Relaxed structures from a DFT study of Ru at the coincidence interface of Rh(111) with TiN(001)

They can include metastable forms and reference structures, such as a clean host or a free molecule. Learned potentials proposed many of the starting structures, and made any amorphous part.

A periodic cell (N44Rh95RuTi44), relaxed in r2SCAN with the first 38 atoms held:
184
Lattice="-2.6874 9.3093 0 -10.7495 0 0 0.4083 1.3822 21.9983" pbc="T T T"
N -6.881 10.196 18.382
Ti -6.222 1.343 18.542
N -8.317 1.757 18.542
N -1.761 2.547 18.546
Ti -3.831 2.932 18.534
N -5.904 3.469 18.491
Ti -7.936 3.831 18.547
N -10.029 4.297 18.529
N -3.457 5.067 18.523
Ti -5.543 5.539 18.524
N -7.606 6.022 18.494
N -11.761 6.814 18.474
N -5.158 7.612 18.507
Ti -7.256 8.15 18.543
N -9.307 8.539 18.509
Ti -4.852 9.744 18.547
Ti -10.439 2.173 18.62
Ti -1.404 4.754 18.635
Ti -9.648 6.369 18.592
Ti -3.11 7.27 18.577
Ti -11.348 8.917 18.623
N -2.752 9.334 18.558
Rh -2.211 2.111 20.636
Rh -3.568 4.478 20.612
Rh -7.611 6.613 20.608
Rh -4.902 6.829 20.635
Rh -8.946 8.991 20.632
Rh -7.676 2.021 20.659
Rh -6.253 4.283 20.658
Rh -3.489 9.085 20.696
Rh -4.891 2.052 20.825
Rh -9.053 4.38 20.77
Rh -6.227 9.084 20.819
Rh -2.175 6.724 20.885
Rh -10.283 2.064 21.022
Rh -0.878 4.394 21.004
Rh -10.323 6.718 20.964
Rh -11.631 9.037 21.001
Rh -6.689 4.529 0.901
Rh -8.046 6.853 0.942
Rh -8.048 2.21 0.956
Rh -5.344 2.225 0.962
Rh -2.685 2.228 1.025
Rh -9.365 4.551 1.046
Rh -4.016 4.579 0.958
Rh -5.341 6.898 0.976
Rh -9.401 9.181 0.956
Rh -6.69 9.214 0.99
Rh -10.698 6.891 1.12
Rh -2.657 6.867 1.103
Rh -12.04 9.216 1.142
Rh -4.017 9.198 1.051
Rh -10.698 2.223 1.157
Rh -1.302 4.542 1.152
Rh -5.363 3.769 3.137
Rh -6.692 1.442 3.179
Rh -4.029 1.439 3.173
Rh -1.331 1.437 3.234
Rh -8.017 3.766 3.185
Rh -2.689 3.768 3.217
Rh -9.352 6.1 3.246
Rh -6.702 6.087 3.152
Rh -4.034 6.097 3.195
Rh -8.044 8.416 3.183
Rh -5.37 8.423 3.183
Rh -2.659 8.421 3.247
Rh -9.346 1.45 3.281
Rh -10.691 3.775 3.279
Rh -12.049 6.1 3.269
Rh -10.698 8.433 3.268
Rh -10.712 0.665 5.408
Rh -5.377 0.663 5.401
Rh -2.684 0.651 5.37
Rh -6.711 2.986 5.424
Rh -4.037 2.986 5.367
Rh -1.313 2.99 5.383
Rh -5.379 5.316 5.36
Rh -2.662 5.314 5.371
Rh -6.736 7.641 5.394
Rh -4.013 7.635 5.368
Rh -12.042 7.658 5.445
Rh -8.019 0.666 5.487
Rh -9.359 3.002 5.47
Rh -10.706 5.331 5.458
Rh -8.045 5.326 5.464
Rh -9.371 7.647 5.506
Rh -2.668 2.215 7.503
Rh -1.321 4.535 7.54
Rh -4.018 4.551 7.495
Rh -5.379 6.883 7.509
Rh -2.665 6.852 7.529
Rh -4.01 9.178 7.517
Rh -10.735 2.209 7.564
Rh -5.367 2.195 7.576
Rh -6.708 4.539 7.606
Rh -12.068 9.198 7.624
Rh -6.726 9.187 7.551
Rh -8.012 2.23 7.729
Rh -9.352 4.571 7.72
Rh -10.706 6.885 7.705
Ru -8.041 6.854 7.687
Rh -9.361 9.17 7.778
Rh -3.971 1.445 9.703
Rh -1.322 1.422 9.739
Rh -5.3 3.761 9.727
Rh -2.668 3.753 9.711
Rh -4.029 6.077 9.689
Rh -5.346 8.41 9.695
Rh -9.455 1.425 9.788
Rh -10.805 3.734 9.755
Rh -6.649 6.062 9.775
Rh -1.399 6.052 9.765
Rh -2.712 8.393 9.763
Rh -7.953 8.37 9.988
Rh -10.827 8.453 10.041
Rh -6.648 1.411 10.072
Rh -8.06 3.748 10.093
Rh -9.436 6.113 10.066
Ti -1.733 2.634 12.006
Ti -3.435 5.085 11.969
Ti -5.113 7.583 12.014
Ti -4.129 0.844 12.083
Ti -8.371 1.754 12.117
Ti -5.873 3.423 12.1
Ti -10.075 4.27 12.1
Ti -7.605 5.972 12.128
Ti -11.802 6.848 12.09
Ti -2.746 9.447 12.078
N -6.27 1.329 12.186
N -7.972 3.856 12.208
N -9.677 6.369 12.197
N -7.252 8.088 12.168
Ti -9.329 8.528 12.164
N -11.381 8.918 12.177
N -10.424 2.186 12.32
N -3.806 3.003 12.306
N -1.382 4.706 12.334
N -5.515 5.528 12.285
N -3.083 7.232 12.301
N -4.784 9.783 12.284
N -6.869 10.198 14.244
Ti -6.268 1.328 14.292
N -8.342 1.739 14.275
Ti -10.425 2.174 14.333
N -1.739 2.585 14.312
Ti -3.798 3.003 14.286
N -5.894 3.43 14.267
Ti -7.979 3.856 14.311
N -10.054 4.283 14.29
Ti -1.382 4.72 14.307
N -3.448 5.119 14.311
Ti -5.517 5.543 14.293
N -7.607 5.971 14.264
Ti -9.69 6.381 14.302
N -11.761 6.821 14.276
Ti -3.09 7.244 14.294
N -5.16 7.659 14.268
Ti -7.235 8.084 14.287
N -9.32 8.51 14.26
Ti -11.404 8.925 14.314
N -2.716 9.357 14.286
Ti -4.779 9.769 14.29
N -6.267 1.326 16.414
Ti -8.345 1.736 16.411
Ti -1.739 2.582 16.445
N -3.817 3.004 16.436
Ti -5.898 3.45 16.386
N -7.974 3.861 16.432
Ti -10.05 4.277 16.439
Ti -3.442 5.107 16.446
N -5.526 5.545 16.434
Ti -7.612 6.003 16.389
N -9.683 6.402 16.435
Ti -11.759 6.819 16.434
Ti -5.158 7.637 16.404
N -7.239 8.09 16.416
Ti -9.32 8.527 16.377
Ti -2.721 9.355 16.432
N -4.793 9.767 16.439
Ti -6.867 10.187 16.359
N -10.416 2.16 16.482
N -1.374 4.692 16.479
N -3.085 7.231 16.458
N -11.396 8.939 16.45

A periodic cell (N44Rh95RuTi44), relaxed in r2SCAN with the first 38 atoms held:
184
Lattice="-2.6874 9.3093 0 -10.7495 0 0 0.4083 1.3822 21.9983" pbc="T T T"
N -6.881 10.196 18.382
Ti -6.222 1.343 18.542
N -8.317 1.757 18.542
N -1.761 2.547 18.546
Ti -3.831 2.932 18.534
N -5.904 3.469 18.491
Ti -7.936 3.831 18.547
N -10.029 4.297 18.529
N -3.457 5.067 18.523
Ti -5.543 5.539 18.524
N -7.606 6.022 18.494
N -11.761 6.814 18.474
N -5.158 7.612 18.507
Ti -7.256 8.15 18.543
N -9.307 8.539 18.509
Ti -4.852 9.744 18.547
Ti -10.439 2.173 18.62
Ti -1.404 4.754 18.635
Ti -9.648 6.369 18.592
Ti -3.11 7.27 18.577
Ti -11.348 8.917 18.623
N -2.752 9.334 18.558
Rh -2.211 2.111 20.636
Rh -3.568 4.478 20.612
Rh -7.611 6.613 20.608
Rh -4.902 6.829 20.635
Rh -8.946 8.991 20.632
Rh -7.676 2.021 20.659
Rh -6.253 4.283 20.658
Rh -3.489 9.085 20.696
Rh -4.891 2.052 20.825
Rh -9.053 4.38 20.77
Rh -6.227 9.084 20.819
Rh -2.175 6.724 20.885
Rh -10.283 2.064 21.022
Rh -0.878 4.394 21.004
Rh -10.323 6.718 20.964
Rh -11.631 9.037 21.001
Rh -6.693 4.529 0.9
Rh -8.052 6.852 0.939
Rh -8.053 2.212 0.958
Rh -5.347 2.225 0.959
Rh -2.69 2.227 1.021
Rh -9.37 4.55 1.047
Rh -4.02 4.58 0.959
Rh -5.344 6.899 0.975
Rh -9.407 9.181 0.955
Rh -6.693 9.213 0.989
Rh -10.703 6.892 1.123
Rh -2.66 6.869 1.103
Rh -12.043 9.215 1.148
Rh -4.018 9.197 1.056
Rh -10.701 2.221 1.158
Rh -1.306 4.54 1.151
Rh -5.368 3.767 3.135
Rh -6.707 6.086 3.145
Rh -6.694 1.444 3.167
Rh -4.034 1.438 3.172
Rh -1.339 1.439 3.232
Rh -8.024 3.768 3.191
Rh -2.695 3.766 3.217
Rh -9.36 6.099 3.245
Rh -4.038 6.096 3.195
Rh -8.051 8.417 3.178
Rh -5.377 8.422 3.188
Rh -9.35 1.447 3.287
Rh -10.7 3.772 3.28
Rh -12.057 6.093 3.265
Rh -10.702 8.431 3.281
Rh -2.662 8.421 3.252
Rh -10.706 0.659 5.428
Rh -5.39 0.658 5.397
Rh -2.685 0.651 5.369
Rh -6.721 2.981 5.417
Rh -4.044 2.983 5.364
Rh -1.321 2.987 5.387
Rh -8.052 5.315 5.447
Rh -5.389 5.314 5.361
Rh -2.668 5.315 5.374
Rh -6.734 7.645 5.378
Rh -4.021 7.633 5.365
Rh -8.036 0.659 5.509
Rh -9.37 3.003 5.469
Rh -10.714 5.333 5.467
Rh -9.38 7.645 5.494
Rh -12.051 7.665 5.46
Rh -2.681 2.205 7.504
Rh -4.034 4.542 7.494
Rh -1.341 4.538 7.544
Rh -5.382 6.88 7.502
Rh -2.674 6.864 7.531
Rh -6.736 9.198 7.541
Rh -4.011 9.175 7.521
Rh -10.74 2.203 7.571
Rh -5.388 2.201 7.571
Rh -6.717 4.532 7.6
Ru -12.092 9.204 7.638
Rh -8.033 2.208 7.736
Rh -9.372 4.549 7.717
Rh -10.743 6.901 7.71
Rh -8.062 6.859 7.687
Rh -9.401 9.189 7.78
Rh -3.997 1.438 9.694
Rh -2.69 3.748 9.711
Rh -5.322 3.757 9.728
Rh -4.049 6.073 9.687
Rh -5.366 8.402 9.686
Rh -9.49 1.418 9.802
Rh -1.352 1.418 9.751
Rh -10.828 3.733 9.755
Rh -1.424 6.045 9.776
Rh -6.661 6.059 9.778
Rh -2.724 8.387 9.757
Rh -10.843 8.446 10.025
Rh -7.967 8.367 10.008
Rh -6.668 1.407 10.079
Rh -8.084 3.746 10.086
Rh -9.464 6.103 10.093
Ti -1.73 2.638 12.016
Ti -3.432 5.088 11.967
Ti -5.112 7.581 12.011
Ti -4.127 0.84 12.077
Ti -8.363 1.752 12.127
Ti -5.869 3.422 12.1
Ti -10.071 4.267 12.105
Ti -7.601 5.971 12.118
Ti -11.799 6.845 12.092
Ti -2.741 9.446 12.099
N -6.266 1.328 12.188
N -7.967 3.855 12.206
N -9.675 6.372 12.201
N -7.247 8.083 12.169
Ti -9.328 8.534 12.172
N -11.374 8.913 12.177
N -10.414 2.183 12.307
N -3.802 3.003 12.304
N -1.378 4.706 12.334
N -5.508 5.525 12.295
N -3.082 7.237 12.297
N -4.782 9.781 12.28
N -6.867 10.198 14.244
Ti -6.264 1.329 14.293
N -8.339 1.739 14.275
Ti -10.422 2.172 14.334
N -1.736 2.585 14.309
Ti -3.795 3.004 14.285
N -5.891 3.43 14.269
Ti -7.975 3.858 14.312
N -10.051 4.282 14.289
Ti -1.38 4.722 14.308
N -3.445 5.12 14.312
Ti -5.515 5.543 14.293
N -7.605 5.971 14.264
Ti -9.688 6.379 14.302
N -11.76 6.82 14.277
Ti -3.09 7.244 14.294
N -5.158 7.659 14.269
Ti -7.232 8.082 14.287
N -9.317 8.509 14.262
Ti -11.401 8.922 14.316
N -2.714 9.357 14.285
Ti -4.779 9.769 14.289
N -6.265 1.326 16.415
Ti -8.344 1.736 16.41
Ti -1.738 2.582 16.442
N -3.816 3.004 16.435
Ti -5.896 3.449 16.387
N -7.973 3.861 16.433
Ti -10.049 4.276 16.438
Ti -3.441 5.107 16.446
N -5.525 5.545 16.436
Ti -7.611 6.003 16.391
N -9.681 6.401 16.434
Ti -11.758 6.818 16.435
Ti -5.157 7.637 16.405
N -7.238 8.089 16.416
Ti -9.319 8.527 16.377
Ti -2.719 9.354 16.428
N -4.793 9.767 16.438
Ti -6.865 10.188 16.359
N -10.414 2.161 16.48
N -1.373 4.691 16.478
N -3.084 7.23 16.457
N -11.394 8.939 16.451

A periodic cell (N44Rh95RuTi44), relaxed in r2SCAN with the first 38 atoms held:
184
Lattice="-2.6874 9.3093 0 -10.7495 0 0 0.4083 1.3822 21.9983" pbc="T T T"
N -6.881 10.196 18.382
Ti -6.222 1.343 18.542
N -8.317 1.757 18.542
N -1.761 2.547 18.546
Ti -3.831 2.932 18.534
N -5.904 3.469 18.491
Ti -7.936 3.831 18.547
N -10.029 4.297 18.529
N -3.457 5.067 18.523
Ti -5.543 5.539 18.524
N -7.606 6.022 18.494
N -11.761 6.814 18.474
N -5.158 7.612 18.507
Ti -7.256 8.15 18.543
N -9.307 8.539 18.509
Ti -4.852 9.744 18.547
Ti -10.439 2.173 18.62
Ti -1.404 4.754 18.635
Ti -9.648 6.369 18.592
Ti -3.11 7.27 18.577
Ti -11.348 8.917 18.623
N -2.752 9.334 18.558
Rh -2.211 2.111 20.636
Rh -3.568 4.478 20.612
Rh -7.611 6.613 20.608
Rh -4.902 6.829 20.635
Rh -8.946 8.991 20.632
Rh -7.676 2.021 20.659
Rh -6.253 4.283 20.658
Rh -3.489 9.085 20.696
Rh -4.891 2.052 20.825
Rh -9.053 4.38 20.77
Rh -6.227 9.084 20.819
Rh -2.175 6.724 20.885
Rh -10.283 2.064 21.022
Rh -0.878 4.394 21.004
Rh -10.323 6.718 20.964
Rh -11.631 9.037 21.001
Rh -6.693 4.526 0.899
Rh -8.052 6.849 0.939
Rh -8.053 2.208 0.958
Rh -5.348 2.221 0.961
Rh -2.687 2.224 1.025
Rh -9.371 4.547 1.046
Rh -4.022 4.575 0.957
Rh -5.345 6.896 0.976
Rh -9.407 9.178 0.954
Rh -6.693 9.211 0.988
Rh -10.703 6.888 1.123
Rh -2.661 6.863 1.101
Rh -12.044 9.213 1.147
Rh -4.018 9.195 1.056
Rh -10.703 2.219 1.16
Rh -1.305 4.539 1.153
Rh -5.368 3.762 3.135
Rh -6.707 6.081 3.146
Rh -6.7 1.438 3.176
Rh -4.034 1.437 3.172
Rh -1.336 1.434 3.238
Rh -8.021 3.766 3.182
Rh -2.698 3.766 3.213
Rh -9.36 6.093 3.245
Rh -4.039 6.091 3.195
Rh -8.05 8.412 3.177
Rh -5.378 8.417 3.187
Rh -2.665 8.412 3.245
Rh -9.353 1.445 3.287
Rh -10.7 3.768 3.283
Rh -12.057 6.092 3.271
Rh -10.702 8.425 3.278
Rh -2.692 0.645 5.364
Rh -10.718 0.673 5.427
Rh -5.387 0.654 5.399
Rh -6.723 2.978 5.414
Rh -4.041 2.979 5.367
Rh -1.309 2.979 5.401
Rh -8.053 5.307 5.444
Rh -5.389 5.306 5.361
Rh -2.669 5.305 5.374
Rh -6.734 7.637 5.377
Rh -4.017 7.631 5.37
Rh -12.058 7.651 5.448
Rh -8.025 0.657 5.487
Rh -9.38 2.987 5.49
Rh -10.714 5.33 5.465
Rh -9.384 7.64 5.498
Rh -2.67 2.196 7.506
Rh -4.029 4.537 7.495
Rh -1.332 4.512 7.547
Rh -2.682 6.85 7.532
Rh -5.385 6.864 7.501
Rh -6.734 9.192 7.538
Rh -4.018 9.184 7.523
Ru -10.752 2.2 7.588
Rh -5.388 2.197 7.568
Rh -6.723 4.515 7.601
Rh -12.093 9.201 7.626
Rh -8.04 2.216 7.732
Rh -9.385 4.534 7.719
Rh -10.731 6.874 7.709
Rh -8.055 6.855 7.686
Rh -9.385 9.178 7.778
Rh -3.999 1.43 9.693
Rh -1.344 1.406 9.748
Rh -5.323 3.748 9.727
Rh -2.694 3.738 9.72
Rh -4.05 6.064 9.688
Rh -5.371 8.393 9.676
Rh -9.476 1.4 9.79
Rh -10.835 3.727 9.76
Rh -6.664 6.046 9.778
Rh -1.425 6.041 9.766
Rh -2.736 8.376 9.784
Rh -10.84 8.437 10.033
Rh -7.968 8.358 10.013
Rh -6.674 1.399 10.07
Rh -8.089 3.736 10.096
Rh -9.469 6.089 10.093
Ti -1.724 2.644 12.035
Ti -3.431 5.091 11.972
Ti -5.105 7.585 12.006
Ti -4.127 0.846 12.069
Ti -8.369 1.762 12.132
Ti -5.87 3.424 12.1
Ti -10.064 4.266 12.121
Ti -7.602 5.977 12.118
Ti -11.799 6.846 12.095
Ti -2.737 9.453 12.085
N -6.268 1.333 12.188
N -7.966 3.859 12.21
N -9.673 6.374 12.203
N -7.246 8.086 12.166
Ti -9.333 8.539 12.163
N -11.377 8.922 12.177
N -10.418 2.19 12.324
N -3.802 3.007 12.305
N -1.375 4.712 12.33
N -5.507 5.529 12.293
N -3.078 7.234 12.299
N -4.779 9.789 12.272
N -6.866 10.2 14.242
Ti -6.263 1.328 14.293
N -8.338 1.741 14.278
Ti -10.422 2.174 14.339
N -1.737 2.589 14.309
Ti -3.798 3.006 14.286
N -5.891 3.432 14.269
Ti -7.972 3.861 14.314
N -10.05 4.286 14.292
Ti -1.38 4.724 14.311
N -3.445 5.122 14.312
Ti -5.515 5.548 14.292
N -7.604 5.974 14.265
Ti -9.686 6.385 14.302
N -11.759 6.824 14.277
Ti -3.089 7.248 14.295
N -5.158 7.663 14.265
Ti -7.231 8.087 14.284
N -9.317 8.513 14.26
Ti -11.402 8.925 14.316
N -2.714 9.36 14.287
Ti -4.778 9.771 14.286
N -6.265 1.328 16.415
Ti -8.343 1.737 16.411
Ti -1.739 2.583 16.442
N -3.816 3.006 16.435
Ti -5.896 3.451 16.387
N -7.972 3.863 16.434
Ti -10.048 4.279 16.439
Ti -3.441 5.109 16.446
N -5.524 5.547 16.435
Ti -7.61 6.005 16.391
N -9.681 6.403 16.434
Ti -11.758 6.82 16.435
Ti -5.157 7.639 16.404
N -7.237 8.091 16.414
Ti -9.318 8.529 16.378
Ti -2.72 9.355 16.432
N -4.793 9.768 16.437
Ti -6.865 10.189 16.359
N -10.414 2.161 16.483
N -1.373 4.693 16.479
N -3.084 7.232 16.457
N -11.394 8.94 16.451

A periodic cell (N44Rh95RuTi44), relaxed in r2SCAN with the first 38 atoms held:
184
Lattice="-2.6874 9.3093 0 -10.7495 0 0 0.4083 1.3822 21.9983" pbc="T T T"
N -6.881 10.196 18.382
Ti -6.222 1.343 18.542
N -8.317 1.757 18.542
N -1.761 2.547 18.546
Ti -3.831 2.932 18.534
N -5.904 3.469 18.491
Ti -7.936 3.831 18.547
N -10.029 4.297 18.529
N -3.457 5.067 18.523
Ti -5.543 5.539 18.524
N -7.606 6.022 18.494
N -11.761 6.814 18.474
N -5.158 7.612 18.507
Ti -7.256 8.15 18.543
N -9.307 8.539 18.509
Ti -4.852 9.744 18.547
Ti -10.439 2.173 18.62
Ti -1.404 4.754 18.635
Ti -9.648 6.369 18.592
Ti -3.11 7.27 18.577
Ti -11.348 8.917 18.623
N -2.752 9.334 18.558
Rh -2.211 2.111 20.636
Rh -3.568 4.478 20.612
Rh -7.611 6.613 20.608
Rh -4.902 6.829 20.635
Rh -8.946 8.991 20.632
Rh -7.676 2.021 20.659
Rh -6.253 4.283 20.658
Rh -3.489 9.085 20.696
Rh -4.891 2.052 20.825
Rh -9.053 4.38 20.77
Rh -6.227 9.084 20.819
Rh -2.175 6.724 20.885
Rh -10.283 2.064 21.022
Rh -0.878 4.394 21.004
Rh -10.323 6.718 20.964
Rh -11.631 9.037 21.001
Rh -6.687 4.528 0.901
Rh -8.045 6.851 0.942
Rh -8.047 2.213 0.959
Rh -5.343 2.225 0.962
Rh -2.684 2.227 1.024
Rh -9.364 4.549 1.046
Rh -4.015 4.578 0.96
Rh -5.341 6.897 0.976
Rh -9.401 9.179 0.954
Rh -6.688 9.214 0.989
Rh -10.699 6.892 1.117
Rh -2.656 6.868 1.099
Rh -12.038 9.216 1.145
Rh -4.015 9.196 1.056
Rh -10.698 2.222 1.157
Rh -1.301 4.542 1.152
Rh -5.362 3.767 3.139
Rh -6.69 1.436 3.171
Rh -4.029 1.439 3.174
Rh -1.33 1.436 3.234
Rh -8.015 3.769 3.193
Rh -2.689 3.768 3.217
Rh -9.355 6.101 3.237
Rh -6.7 6.084 3.151
Rh -4.03 6.095 3.191
Rh -8.043 8.415 3.181
Rh -5.372 8.419 3.188
Rh -2.657 8.418 3.248
Rh -9.342 1.448 3.281
Rh -10.691 3.775 3.278
Rh -12.049 6.097 3.269
Rh -10.693 8.428 3.276
Rh -10.711 0.664 5.408
Rh -5.378 0.659 5.406
Rh -2.68 0.652 5.37
Rh -6.711 2.99 5.435
Rh -4.033 2.985 5.364
Rh -1.313 2.99 5.383
Rh -5.392 5.309 5.377
Rh -2.662 5.31 5.372
Rh -6.723 7.647 5.378
Rh -4.011 7.632 5.37
Rh -12.046 7.654 5.445
Rh -8.019 0.665 5.489
Rh -9.363 2.995 5.461
Rh -10.698 5.331 5.465
Rh -8.035 5.31 5.463
Rh -9.372 7.646 5.495
Rh -2.668 2.21 7.502
Rh -1.323 4.532 7.541
Rh -4.028 4.552 7.501
Rh -2.666 6.848 7.531
Rh -5.375 6.866 7.51
Rh -6.714 9.19 7.545
Rh -4.006 9.183 7.519
Rh -10.727 2.216 7.563
Rh -5.371 2.216 7.575
Ru -6.704 4.525 7.609
Rh -12.074 9.191 7.622
Rh -7.999 2.234 7.73
Rh -9.345 4.551 7.717
Rh -8.035 6.847 7.682
Rh -10.714 6.887 7.707
Rh -9.37 9.195 7.779
Rh -3.969 1.441 9.695
Rh -1.317 1.422 9.741
Rh -2.667 3.748 9.71
Rh -5.298 3.757 9.722
Rh -4.027 6.076 9.701
Rh -5.344 8.408 9.69
Rh -9.45 1.425 9.786
Rh -10.802 3.732 9.758
Rh -1.397 6.049 9.766
Rh -6.643 6.062 9.769
Rh -2.711 8.391 9.765
Rh -7.946 8.368 10.012
Rh -10.82 8.45 10.033
Rh -6.645 1.409 10.08
Rh -8.047 3.758 10.07
Rh -9.445 6.105 10.096
Ti -1.733 2.633 12.012
Ti -3.435 5.086 11.976
Ti -5.11 7.583 12.024
Ti -4.133 0.842 12.073
Ti -8.372 1.756 12.115
Ti -5.881 3.425 12.118
Ti -10.076 4.27 12.101
Ti -7.604 5.967 12.13
Ti -11.805 6.85 12.094
Ti -2.744 9.448 12.074
N -6.272 1.33 12.189
N -7.976 3.854 12.203
N -9.677 6.372 12.202
N -7.249 8.081 12.164
Ti -9.332 8.53 12.165
N -11.381 8.919 12.179
N -10.425 2.186 12.321
N -3.81 3.005 12.297
N -1.383 4.707 12.334
N -5.515 5.526 12.292
N -3.081 7.234 12.302
N -4.786 9.781 12.284
N -6.87 10.198 14.242
Ti -6.269 1.326 14.292
N -8.342 1.74 14.276
Ti -10.426 2.173 14.333
N -1.741 2.585 14.31
Ti -3.8 3.002 14.285
N -5.895 3.43 14.268
Ti -7.98 3.857 14.314
N -10.055 4.284 14.29
Ti -1.382 4.72 14.308
N -3.448 5.119 14.311
Ti -5.518 5.545 14.295
N -7.608 5.97 14.265
Ti -9.692 6.381 14.302
N -11.761 6.821 14.277
Ti -3.09 7.245 14.297
N -5.16 7.659 14.267
Ti -7.235 8.085 14.286
N -9.32 8.51 14.26
Ti -11.405 8.926 14.315
N -2.717 9.358 14.286
Ti -4.78 9.769 14.288
N -6.267 1.326 16.414
Ti -8.346 1.736 16.412
Ti -1.74 2.582 16.444
N -3.817 3.004 16.434
Ti -5.899 3.449 16.384
N -7.975 3.861 16.434
Ti -10.05 4.277 16.44
Ti -3.442 5.107 16.445
N -5.526 5.545 16.436
Ti -7.612 6.003 16.39
N -9.683 6.402 16.434
Ti -11.76 6.819 16.435
Ti -5.158 7.638 16.403
N -7.239 8.09 16.415
Ti -9.32 8.528 16.378
Ti -2.72 9.355 16.433
N -4.794 9.768 16.439
Ti -6.867 10.188 16.359
N -10.416 2.16 16.482
N -1.374 4.691 16.479
N -3.085 7.231 16.458
N -11.396 8.939 16.451

A periodic cell (N44Rh95RuTi44), relaxed in r2SCAN with the first 38 atoms held:
184
Lattice="-2.6874 9.3093 0 -10.7495 0 0 0.4083 1.3822 21.9983" pbc="T T T"
N -6.881 10.196 18.382
Ti -6.222 1.343 18.542
N -8.317 1.757 18.542
N -1.761 2.547 18.546
Ti -3.831 2.932 18.534
N -5.904 3.469 18.491
Ti -7.936 3.831 18.547
N -10.029 4.297 18.529
N -3.457 5.067 18.523
Ti -5.543 5.539 18.524
N -7.606 6.022 18.494
N -11.761 6.814 18.474
N -5.158 7.612 18.507
Ti -7.256 8.15 18.543
N -9.307 8.539 18.509
Ti -4.852 9.744 18.547
Ti -10.439 2.173 18.62
Ti -1.404 4.754 18.635
Ti -9.648 6.369 18.592
Ti -3.11 7.27 18.577
Ti -11.348 8.917 18.623
N -2.752 9.334 18.558
Rh -2.211 2.111 20.636
Rh -3.568 4.478 20.612
Rh -7.611 6.613 20.608
Rh -4.902 6.829 20.635
Rh -8.946 8.991 20.632
Rh -7.676 2.021 20.659
Rh -6.253 4.283 20.658
Rh -3.489 9.085 20.696
Rh -4.891 2.052 20.825
Rh -9.053 4.38 20.77
Rh -6.227 9.084 20.819
Rh -2.175 6.724 20.885
Rh -10.283 2.064 21.022
Rh -0.878 4.394 21.004
Rh -10.323 6.718 20.964
Rh -11.631 9.037 21.001
Rh -6.694 4.524 0.9
Rh -8.052 6.848 0.937
Rh -8.053 2.208 0.958
Rh -5.349 2.22 0.961
Rh -2.687 2.224 1.024
Rh -9.372 4.545 1.047
Rh -4.019 4.574 0.96
Rh -5.347 6.894 0.973
Rh -9.408 9.177 0.955
Rh -6.694 9.211 0.989
Rh -10.705 6.887 1.123
Rh -2.66 6.863 1.103
Rh -12.045 9.211 1.148
Rh -4.02 9.19 1.052
Rh -10.704 2.218 1.159
Rh -1.306 4.538 1.154
Rh -5.368 3.763 3.135
Rh -6.708 6.079 3.146
Rh -6.699 1.435 3.175
Rh -4.035 1.434 3.172
Rh -1.339 1.429 3.232
Rh -8.026 3.764 3.191
Rh -2.694 3.762 3.22
Rh -9.358 6.094 3.239
Rh -4.043 6.091 3.191
Rh -8.051 8.41 3.178
Rh -5.38 8.415 3.188
Rh -2.666 8.413 3.249
Rh -9.354 1.442 3.285
Rh -10.702 3.767 3.283
Rh -12.057 6.091 3.273
Rh -10.702 8.422 3.278
Rh -5.388 0.649 5.399
Rh -2.689 0.646 5.37
Rh -10.725 0.659 5.413
Rh -6.722 2.975 5.417
Rh -4.049 2.976 5.361
Rh -1.32 2.994 5.403
Rh -8.056 5.307 5.443
Rh -5.387 5.305 5.362
Rh -2.658 5.3 5.388
Rh -6.735 7.633 5.377
Rh -4.018 7.626 5.37
Rh -12.058 7.653 5.446
Rh -8.032 0.655 5.492
Rh -9.368 2.987 5.47
Rh -10.725 5.318 5.486
Rh -9.386 7.636 5.497
Rh -2.679 2.211 7.508
Rh -4.019 4.533 7.497
Rh -2.673 6.828 7.534
Rh -5.381 6.864 7.502
Rh -6.738 9.18 7.538
Rh -4.028 9.176 7.522
Rh -10.755 2.213 7.574
Rh -5.386 2.194 7.565
Rh -6.723 4.516 7.599
Ru -1.344 4.512 7.558
Rh -12.085 9.179 7.628
Rh -8.027 2.21 7.734
Rh -9.392 4.546 7.72
Rh -8.063 6.843 7.686
Rh -10.743 6.862 7.71
Rh -9.382 9.178 7.78
Rh -4.003 1.425 9.687
Rh -5.325 3.745 9.724
Rh -2.695 3.732 9.717
Rh -4.052 6.062 9.696
Rh -5.373 8.392 9.679
Rh -9.479 1.405 9.794
Rh -1.35 1.404 9.765
Rh -10.83 3.709 9.759
Rh -6.664 6.043 9.777
Rh -1.428 6.043 9.764
Rh -2.739 8.377 9.771
Rh -10.846 8.433 10.038
Rh -7.971 8.354 10.012
Rh -6.674 1.397 10.073
Rh -8.089 3.737 10.087
Rh -9.472 6.089 10.101
Ti -1.72 2.645 12.04
Ti -3.428 5.098 11.982
Ti -5.105 7.586 12.008
Ti -4.123 0.845 12.07
Ti -8.37 1.761 12.118
Ti -5.87 3.426 12.098
Ti -10.07 4.277 12.118
Ti -7.599 5.976 12.119
Ti -11.795 6.844 12.116
Ti -2.738 9.449 12.083
N -6.266 1.333 12.186
N -7.966 3.86 12.206
N -9.672 6.377 12.205
N -7.244 8.087 12.168
Ti -9.331 8.54 12.165
N -11.376 8.92 12.181
N -10.415 2.192 12.315
N -3.798 3.009 12.293
N -1.375 4.714 12.337
N -5.507 5.53 12.294
N -3.075 7.239 12.299
N -4.779 9.784 12.277
N -6.866 10.202 14.241
Ti -6.264 1.33 14.291
N -8.338 1.743 14.275
Ti -10.42 2.175 14.336
N -1.736 2.589 14.307
Ti -3.797 3.006 14.284
N -5.89 3.433 14.267
Ti -7.973 3.858 14.313
N -10.049 4.286 14.291
Ti -1.379 4.725 14.315
N -3.445 5.123 14.311
Ti -5.515 5.548 14.292
N -7.603 5.974 14.265
Ti -9.682 6.385 14.304
N -11.758 6.825 14.278
Ti -3.09 7.249 14.297
N -5.157 7.663 14.268
Ti -7.23 8.088 14.285
N -9.316 8.514 14.261
Ti -11.401 8.93 14.317
N -2.713 9.361 14.286
Ti -4.777 9.771 14.288
N -6.265 1.328 16.414
Ti -8.343 1.738 16.412
Ti -1.739 2.583 16.44
N -3.816 3.006 16.433
Ti -5.895 3.451 16.386
N -7.972 3.863 16.433
Ti -10.047 4.279 16.439
Ti -3.441 5.108 16.445
N -5.524 5.547 16.435
Ti -7.61 6.005 16.392
N -9.68 6.404 16.435
Ti -11.757 6.821 16.433
Ti -5.156 7.64 16.404
N -7.237 8.091 16.415
Ti -9.317 8.53 16.378
Ti -2.719 9.357 16.432
N -4.792 9.768 16.438
Ti -6.865 10.19 16.358
N -10.413 2.162 16.482
N -1.372 4.693 16.48
N -3.084 7.233 16.458
N -11.394 8.941 16.451
